Computed values

- C4H8BrNO2 in #19: DFT-HSE06 computed energy gap 5.9 eV
- Cs2ZnVS4 in #70: DFT-HSE06 computed energy gap 2.2 eV
- Y2Ni3PdAs4 in P-4m2: DFT-HSE06 computed energy gap 0.0 eV
- CaYCuS3 in Pnma: DFT-HSE06 computed energy gap 1.9 eV